DFT results

When Na at the Mo position in 2H-molybdenum ditelluride is calculated with HSE06, the distance from the Na atom to its nearest neighbour, Te (charge 0) is 2.87 Å, the displacement of the Na atom from the lattice site (charge 0) is 0.17 Å, the distance from the Na atom to its nearest neighbour, Te (charge -1) is 2.85 Å, the displacement of the Na atom from the lattice site (charge -1) is 0.17 Å, the distance from the Na atom to its nearest neighbour, Te (charge -2) is 2.84 Å and the displacement of the Na atom from the lattice site (charge -2) is 0.18 Å.